DFT results

| Compound | Symmetry | System | Functional | Remark | Result |
|---|---|---|---|---|---|
| Ba2InGaO5 | Cm, #8 | (001) in-plane biaxial strain of -0.5% | SG4 | - | directional harmonic mean hole mass ⟨1/mh*⟩⁻¹ 3.601 m0; E_strain 0.448 meV/atom; average in-plane stress (tensile positive) -0.760 GPa |
| Sr2PtAg | R3m | - | rMS-RPBEl | - | mean density of states in a window of roughly ±0.2 eV centred on EF 0.639 states/eV per atom |
| ScCuPb | P-62m | - | PET-MAD-S 1.6 (machine-learned potential) | - | atomic volume 19.9 Å^3/atom |
| ordered Sn0.5Ge0.5SSe | Cm, #8 | (100) in-plane biaxial strain of -1% | HSE06+D3 | doubtful | me* 0.41 m0 |